Calculated properties

When In diffusion along the coincidence interface of Rh(111) with Al-terminated α-Al2O3(0001) (matched at 3:1 surface cells, rotated by 30°, Al2O3 strained by -2.2% and -2.2%) is calculated with RPBE (remark: the same calculation in r2SCAN missed its lab check; an idealized interface; the cell's two interfaces act on each other across the thin layer), the energy of In in the substitutional position above its ground-state configuration there is 0.24 eV and the energy of the In_Rh–v_Rh pair above the most favourable In configuration there is 0.00 eV.